Computed values

[r2SCAN+rVV10] Co3Fe2Ga6Ru in C2/m (remark: doubtful: the cell and its end members may not have kept one structure): enthalpy of mixing ΔH_mix from the P4/mmm end members FeCoGa2 and RuCoGa2 = 16.36 meV atom⁻¹